Calculated properties

Formula; Method; Remark; Result
a-Ge₃₈As₂₈Se₃₄; r2SCAN+rVV10; a learned potential made the glass; "average Born effective charge of As -0.31 e; average Born effective charge of Ge 1.97 e; average Born effective charge of Se -1.95 e"
amorphous 50Ta₂O₅-26Bi₂O₃-24Nb₂O₅ (mol%); r2SCAN+rVV10; a learned potential made the glass; "average Born effective charge of Bi 4.40 e; average Born effective charge of Nb 6.07 e; average Born effective charge of O -2.51 e; average Born effective charge of Ta 6.01 e"
amorphous Ti85Nb9Pb6 oxide; r2SCAN+rVV10; a learned potential made the glass; "average Born effective charge of Nb 6.29 e; average Born effective charge of O -2.67 e; average Born effective charge of Pb 3.49 e; average Born effective charge of Ti 5.31 e"
amorphous Sn72Ga28 oxide; r2SCAN+rVV10; a learned potential made the glass; "average Born effective charge of Ga 3.11 e; average Born effective charge of O -2.06 e; average Born effective charge of Sn 4.11 e"
amorphous 59.3Al₂O₃-17.7Li₂O-23TiO₂ (mol%); r2SCAN+rVV10; a learned potential made the glass; "average Born effective charge of Al 2.79 e; average Born effective charge of Li 1.09 e; average Born effective charge of O -1.91 e; average Born effective charge of Ti 4.03 e"
amorphous 87.6SiO₂-12.4B₂O₃ (mol%); r2SCAN+rVV10; a learned potential made the glass; "average Born effective charge of B 2.19 e; average Born effective charge of O -1.58 e; average Born effective charge of Si 3.22 e"
amorphous 51HfO₂-49TiO₂ (mol%); r2SCAN+rVV10; a learned potential made the glass; "average Born effective charge of Hf 5.24 e; average Born effective charge of O -2.57 e; average Born effective charge of Ti 5.05 e"
a-Si₀.₅₇Al₀.₂₃B₀.₁₂Ba₀.₀₈O₀.₇₃₂N₀.₆₇₅; r2SCAN+rVV10; a learned potential made the glass; "average Born effective charge of Al 2.71 e; average Born effective charge of B 1.89 e; average Born effective charge of Ba 2.70 e; average Born effective charge of N -2.19 e; average Born effective charge of O -1.87 e; average Born effective charge of Si 3.14 e"
amorphous 58SiO₂-26BaO-16ZrO₂ (mol%); r2SCAN+rVV10; a learned potential made the glass; "average Born effective charge of Ba 2.67 e; average Born effective charge of O -1.87 e; average Born effective charge of Si 3.18 e; average Born effective charge of Zr 4.48 e"
a-Sb₂₂Ge₂₁As₁₉Se₃₈; r2SCAN+rVV10; a learned potential made the glass; "average Born effective charge of As -0.40 e; average Born effective charge of Ge 2.11 e; average Born effective charge of Sb 1.75 e; average Born effective charge of Se -2.03 e"
amorphous 25.6Al₂O₃-40ZnO-18.4P₂O₅-16B₂O₃ (mol%); r2SCAN+rVV10; a learned potential made the glass; "average Born effective charge of Al 2.81 e; average Born effective charge of B 2.15 e; average Born effective charge of O -1.65 e; average Born effective charge of P 3.47 e; average Born effective charge of Zn 2.10 e"
amorphous 35.7La₂O₃-57.1HfO₂-7.1Bi₂O₃ (mol%); r2SCAN+rVV10; a learned potential made the glass; "average Born effective charge of Bi 3.88 e; average Born effective charge of Hf 4.79 e; average Born effective charge of La 4.19 e; average Born effective charge of O -2.59 e"
amorphous 48.4ZrO₂-31.6ZnO-14.7HfO₂-5.3Ta₂O₅ (mol%); r2SCAN+rVV10; a learned potential made the glass; "average Born effective charge of Hf 5.12 e; average Born effective charge of O -2.48 e; average Born effective charge of Ta 5.99 e; average Born effective charge of Zn 2.24 e; average Born effective charge of Zr 5.16 e"
amorphous 49.6HfO₂-22.6Al₂O₃-18Y₂O₃-9.8Ta₂O₅ (mol%); r2SCAN+rVV10; a learned potential made the glass; "average Born effective charge of Al 2.92 e; average Born effective charge of Hf 4.80 e; average Born effective charge of O -2.29 e; average Born effective charge of Ta 5.52 e; average Born effective charge of Y 3.86 e"
a-La₀.₅₈Hf₀.₄₂O₁.₀₄₁N₀.₄₄₆; r2SCAN+rVV10; a learned potential made the glass; "average Born effective charge of Hf 4.45 e; average Born effective charge of La 4.13 e; average Born effective charge of N -3.26 e; average Born effective charge of O -2.71 e"
amorphous Ge20Si16Sb7Se57; r2SCAN+rVV10; a learned potential made the glass; "average Born effective charge of Ge 1.91 e; average Born effective charge of Sb 1.95 e; average Born effective charge of Se -1.56 e; average Born effective charge of Si 2.41 e"
amorphous 65.5ZnO·13In₂O₃·21.5SnO₂; r2SCAN+rVV10; a learned potential made the glass; "average Born effective charge of In 3.25 e; average Born effective charge of O -2.10 e; average Born effective charge of Sn 3.91 e; average Born effective charge of Zn 2.16 e"
a-B₂₅C₄₃H₃₂ (mass density 2.374 g cm⁻³); r2SCAN+rVV10; "a learned potential made the glass; the glass is under strong stress"; "average Born effective charge of B 1.29 e; average Born effective charge of C -0.71 e; average Born effective charge of H -0.05 e"
amorphous Si40Al31Hf29 oxynitride with 13% N; r2SCAN+rVV10; a learned potential made the glass; "average Born effective charge of Al 2.83 e; average Born effective charge of Hf 4.53 e; average Born effective charge of N -2.33 e; average Born effective charge of O -1.99 e; average Born effective charge of Si 3.32 e"
amorphous Al59Si22La19 oxide; r2SCAN+rVV10; a learned potential made the glass; "average Born effective charge of Al 2.70 e; average Born effective charge of La 3.92 e; average Born effective charge of O -1.88 e; average Born effective charge of Si 3.13 e"
a-P₁₁Se₆₂S₂₇; r2SCAN+rVV10; a learned potential made the glass; "average Born effective charge of P 1.98 e; average Born effective charge of S -0.69 e; average Born effective charge of Se -0.05 e"
amorphous Si63Mg24B13 oxide; r2SCAN+rVV10; a learned potential made the glass; "average Born effective charge of B 2.19 e; average Born effective charge of Mg 1.98 e; average Born effective charge of O -1.62 e; average Born effective charge of Si 3.15 e"
a-Ga₂₆Ge₂₀Se₅₄; r2SCAN+rVV10; a learned potential made the glass; "average Born effective charge of Ga 2.48 e; average Born effective charge of Ge 1.96 e; average Born effective charge of Se -1.90 e"
amorphous 77.3SiO₂-22.7Y₂O₃ (mol%); r2SCAN+rVV10; a learned potential made the glass; "average Born effective charge of O -1.87 e; average Born effective charge of Si 3.25 e; average Born effective charge of Y 3.62 e"